1. polar orthorhombic (Pca21) HfO2 with Lu on 6.25% of the cation sites and compensating vacancies on 1.56% of the O sites, (111) film at +2% biaxial strain, one quasi-random Hf30Lu2O63 cell, uniform polarization reversal with oxygen crossing the cation planes, through Pbcm: DFT (r2SCAN) (remark: the same calculation in r2SCAN+rVV10 missed its lab check; real films switch at far lower fields) intrinsic coercive field from the maximum slope of the switching path, forward 20.6 MV/cm, Ec,int from the path's maximum slope, backward direction 19.6 MV/cm